Computed values

TiN(100)/Ba3TiS5(001) interface
functional: r2SCAN+rVV10 with HSE06 band edges
remark: this method failed a lab check: a barrier's change between two metals on one substrate
n-type SBH: 0.366 eV
p-type SBH: 1.84 eV

PbTi3O7(001) on MoSe2(0001)
functional: r2SCAN+rVV10
work of separation per unit area: 0.313 J m⁻²
smallest cross-interface atomic separation: 2.85 Å
interface dipole potential: 0.0954 eV

interface of Zn0.75Mg0.25S0.625Te0.375 with Hg0.5Zn0.4375Mg0.0625S (substrate: MgS(110))
functional: HSE06 + spin-orbit coupling
conduction band offset Ec(Hg0.5Zn0.4375Mg0.0625S) − Ec(Zn0.75Mg0.25S0.625Te0.375): -1.30 eV
valence band offset Ev(Zn0.75Mg0.25S0.625Te0.375) − Ev(Hg0.5Zn0.4375Mg0.0625S): 0.601 eV
computed Eg(Zn0.75Mg0.25S0.625Te0.375): 2.33 eV
computed Eg(Hg0.5Zn0.4375Mg0.0625S): 1.63 eV

K2Te(111)/Bi2Te3(0001) junction
functional: r2SCAN+rVV10 with HSE06 band edges
valence band offset Ev(K2Te) − Ev(Bi2Te3): 0.552 eV
conduction band offset Ec(K2Te) − Ec(Bi2Te3): 3.07 eV

Pd(111) on Ca2PI(10-14), fit 4
functional: r2SCAN+rVV10
remark: this method failed a lab check: work of separation
work of separation per unit area: 1.95 J m⁻²

Mo(100)/ZnP2(001) interface
functional: r2SCAN+rVV10 with HSE06 band edges
remark: this method failed a lab check: a barrier's change between two metals on one substrate
n-type SBH: 1.08 eV
p-type SBH: 1.04 eV

interface of Al0.6875Ga0.3125As0.5625P0.4375 with Al0.1875Ga0.8125As0.125P0.875 (substrate: GaAs(001))
functional: HSE06 + spin-orbit coupling
conduction band offset Ec(Al0.1875Ga0.8125As0.125P0.875) − Ec(Al0.6875Ga0.3125As0.5625P0.4375): -0.0161 eV
valence band offset Ev(Al0.6875Ga0.3125As0.5625P0.4375) − Ev(Al0.1875Ga0.8125As0.125P0.875): -0.179 eV
computed Eg(Al0.6875Ga0.3125As0.5625P0.4375): 1.89 eV
computed Eg(Al0.1875Ga0.8125As0.125P0.875): 1.69 eV

Im-3m Na(111) on P63/mmc Ti2GaN(0001)
functional: r2SCAN+rVV10
work of separation per unit area: 1.44 J m⁻²
smallest cross-interface atomic separation: 2.96 Å
contact potential across the interface: -2.18 eV

Ni3Sn4(001)/InGaP2(001) [zincblende (100)] interface
functional: r2SCAN+rVV10 with HSE06 band edges
remark: this method failed a lab check: a barrier's change between two metals on one substrate
n-type SBH: 0.974 eV
p-type SBH: 0.807 eV

Au(111) on SrGeTeO6(0001)
functional: r2SCAN+rVV10
smallest cross-interface atomic separation: 3.24 Å
interface dipole potential: 0.970 eV

Fm-3m YP(100) on P63/mmc Mg(0001)
functional: r2SCAN+rVV10
work of separation per unit area: 0.959 J m⁻²
smallest cross-interface atomic separation: 2.59 Å
contact potential across the interface: 0.142 eV

CuAl2(101) on 6H SiC(10-10)
functional: r2SCAN+rVV10
smallest cross-interface atomic separation: 1.92 Å
interface dipole potential: -0.428 eV

vanadium diarsenide (VAs2) (C2/m, No. 12), (40-1) surface plane
functional: r²SCAN
work function Φ: 4.84 eV

AgInTe2(110)/SnO2(100) junction
functional: r2SCAN+rVV10 with HSE06 band edges
valence band offset Ev(AgInTe2) − Ev(SnO2): 2.82 eV
conduction band offset Ec(AgInTe2) − Ec(SnO2): 0.765 eV

Fm-3m Al(111) on Im-3m Cs(111), fit 4
functional: r2SCAN+rVV10
work of separation per unit area: 0.718 J m⁻²
smallest cross-interface atomic separation: 3.37 Å
contact potential across the interface: 2.17 eV

WSe2 on PbI2
functional: r2SCAN+rVV10 with HSE06 band edges
conduction band offset Ec(WSe2) − Ec(PbI2): 0.735 eV

VS4(11-1)/CdTe(111)B junction
functional: r2SCAN+rVV10 with HSE06 band edges
valence band offset Ev(VS4) − Ev(CdTe): -0.490 eV
conduction band offset Ec(VS4) − Ec(CdTe): -0.222 eV

RuSe2(100)/TaRuSb(100) junction
functional: r2SCAN+rVV10 with HSE06 band edges
valence band offset Ev(RuSe2) − Ev(TaRuSb): -0.704 eV
conduction band offset Ec(RuSe2) − Ec(TaRuSb): -0.724 eV

Cu2CdSiTe4(001) on tetragonal BaTiO3(100)
functional: r2SCAN+rVV10
work of separation per unit area: 0.598 J m⁻²
smallest cross-interface atomic separation: 1.93 Å
interface dipole potential: 0.292 eV

Au(001)/corundum-type Al2O3(01−12)
functional: r2SCAN+rVV10 with HSE06 band edges
n-type SBH: 4.54 eV
expt.: Au on Al2O3 (amorphous): Schottky barrier for electrons = 4.1 eV (ALD film on (100) Si, not crystallized, internal photoemission)

Ta2C(0001) on LiPd(10-10), fit 4
functional: r2SCAN+rVV10
work of separation per unit area: 4.38 J m⁻²
smallest cross-interface atomic separation: 2.61 Å
contact potential across the interface: 0.480 eV

2D heterostructure HfS3/In2Se3-oct
functional: HSE06 with r2SCAN's spin-orbit shift
computed Eg(In2Se3-oct): 1.50 eV
computed Eg(HfS3): 1.94 eV

ZrGe2 on GaP(001)
functional: r²SCAN
interfacial energy γ: 0.349 J m⁻²

R-3m RbTbSe2(10-14) on Pnma PbBr2(101)
functional: r2SCAN+rVV10
work of separation per unit area: 0.450 J m⁻²
smallest cross-interface atomic separation: 2.85 Å
interface dipole potential: -0.992 eV